DFT results

V2Zn5Pt [C222] / GGA-PBEsol / net magnetization 0.33 μ_B/atom
Mo₂CrK₃O₆ [#12] / HSE (remark: not the ground state; doubtful: the cell isn't fully relaxed) / net magnetization 0.08 μ_B/atom
RuCaSr₂O₆ [#87] / HSE / net magnetization 0.20 μ_B/atom
NiCuO₂ [#12], biaxial ε_∥ = +0.5%, (001) plane / r²SCAN+SOC (remark: doubtful) / net magnetization 0.25 μ_B/atom
Ge₂MnSe₄ [#166], P = 3 GPa / SOGGA / net magnetization 0.47 μ_B/atom
V₂Sc₂O₇ [#12] / SOGGA / net magnetization 0.18 μ_B/atom
Ba2TiMnO6 [Fm-3m] / HSE (remark: not the ground state) / net magnetization 0.30 μ_B/atom
IrFe₅ [#12] / GGA-PBEsol / net magnetization 2.12 μ_B/atom